Computed values

Al₇BN₈ [Cm], interstitial P (Pᵢ); r2SCAN with HSE06 band edges; zero-phonon energy for hole capture at a centre of charge 0: 3.03 eV; relaxation energy for hole capture in charge state 0: 1.40 eV; average phonon energy ⟨ħω⟩ for hole trapping at a defect of charge 0: 60 meV; lower-bound estimate of the Huang–Rhys parameter S for hole trapping in charge state 0: 23.5; classical barrier for nonradiative hole capture in charge state 0: 0.47 eV; free-to-bound emission peak (radiative hole capture, initial q = 0): 1.63 eV
ordered Hf₀.₅Zr₀.₅O₂ [Pc], vacancy–Ta complex (V_Hf–Ta_Hf), compositionally ordered alloy; DFT-HSE06; metastable charge-state transition level (−1/−2) referenced to the VBM: 1.95 eV; metastable charge-state transition level (−1/−2) under the CBM: 3.63 eV; metastable charge-state transition level (−2/−3) referenced to the VBM: 1.60 eV; metastable charge-state transition level (−2/−3) under the CBM: 3.98 eV
Y2AlCrO6 [P21/c], (010) surface, ending in 2 O over Y; r2SCAN+U; on-site magnetic moment μ of the outermost Cr atoms: 2.32 Bohr magnetons
BaPd₂O₃ (101) surface [I4₁/amd], terminated by half a plane of Pd, with BaO beneath, from the bulk band edges; DFT-HSE06; ionization energy: 3.6 eV
Sn₃SbSe₆ [P2₁/m]; r2SCAN+rVV10; layer thickness d (between outermost atomic centres): 10.24 Å; repeat distance per layer in the bulk: 8.75 Å; closest atomic contact between neighboring layers: 3.40 Å
Mg5In6Sn [Immm], (123) surface, ending in Mg5In6Sn over Mg5In6Sn; DFT-r2SCAN; E_vac − EF: 3.9 eV
cubic double perovskite Sr₂GaSbO₆ (100) surface, GaSbO₄-terminated, with Sr₂O₂ beneath, from the bulk band edges; DFT-HSE06; ionization energy: 6.7 eV
BaAgAs [P6₃/mmc], Ag self-interstitial (Agᵢ), in the growth regime where the defect forms most readily; r2SCAN+rVV10 with HSE06 band edges (remark: further charges may be stable); defect formation energy at mid-gap: 2.37 eV